Simulation summary

Compound	Symmetry	System	Functional	Volume [Å³/atom]
monoclinic YScO4 (yttrium scandium oxide)	Cm	-	MACE-MPA-0 (machine-learned potential)	12.1
tetragonal BaZnGa2Al intermetallic	I-4m2	+1% uniaxial strain parallel to [001]	HSE	22.5